Computed values

bixbyite indium oxide, Ir substitutional on In, charge +2, spin 1, on the In site with 6 O at a mean 2.18 Å, about Ci symmetry, nucleus: In with 6 O at 2.10 to 2.41 Å, 3.39 Å from the atom with the most spin, mean of 2 alike
functional: r2SCAN on HSE06 geometries
quadrupole coupling eQVzz/h of ¹¹⁵In: 213 MHz
net spin on the atom (in its Voronoi cell): 0.011 electrons